Simulation summary

Calculations on ordered Mg0.25Hg0.5Zn0.25S (Pmm2) with DFT-PBEsol yield a lattice constant a of 4.013 Å, a lattice constant b of 4.022 Å, a unit-cell edge length c of 11.44 Å, a density of 5.571 g/cm³ and an average distance from each atom to its closest neighbor of 2.443 Å.